With r2SCAN+rVV10, we obtain for Mo6NiTe8 [P1, triclinic] a ΔE_f of -0.3 eV atom⁻¹.
Calculations on Nb7RuBa8O28 [P1, triclinic] with r²SCAN yield a ΔE_f of -2.9 eV atom⁻¹.
Calculations on Al8In23ScP32 [P-42m, tetragonal] with r2SCANh yield a ΔE_f of -0.5 eV atom⁻¹.
With r²SCAN, we obtain for MoIr3 [P63/mmc] a ΔE_f of -0.4 eV atom⁻¹.